Computed values

[r²SCAN+rVV10] rubidium neodymium scandium selenide Rb2NdScSe4 (space group P-3m1) (remark: 4f moments left out): magnetic moment = 0.0 μ_B/atom
[DFT (r2SCAN)] intermetallic Zr3Ni2PtGa3 (space group P-62m): shear modulus = 78 GPa, Young's modulus = 202 GPa
[DFT (r2SCAN)] manganese iron selenide MnFe2Se4 (space group P222): magnetic moment = 0.0 μ_B/atom
[DFT (PBE)] Si7Sb (space group I-42m): shear modulus = 27 GPa, Young's modulus = 73 GPa
[LDA against the same mixture] ordered K0.2Li0.8Br (space group P21), compare: mixture: LDA decomposition energy (compound minus competing-phase mixture) = 50 meV/atom
[TASK] gahnite (zinc aluminate): calculated band-gap energy = 5.9 eV
[hybrid DFT (HSE06)] RbBiMgPdO6 (space group P312): calculated band-gap energy = 3.6 eV
[DFT (PBE)] bismuth triiodide (space group Cmcm): density ρ = 4.67 g/cc, energy relative to the most stable decomposition products = 80 meV/atom, cohesive energy of the solid = 2.02 eV/atom; vs experiment: BiI3 (R-3): density 5.778 g/cm³ (293 K), cohesive energy 1.62 eV per atom (heats of formation)
[DFT (PBE)] copper iron sulfide CuFe2S6 (space group Pnnm): magnetic moment = 0.0 μ_B/atom
[r²SCAN+rVV10] Cs2MgRu(CN)6 (space group Fm-3m): bulk modulus B_0 = 58 GPa
[DFT (r2SCAN)] NiAs-type iron mononitride (space group P63/mmc): magnetic moment = 0.0 μ_B/atom
[DD-r²SCANH with spin-orbit coupling] PaO2F (space group R-3m): calculated band-gap energy = 4.8 eV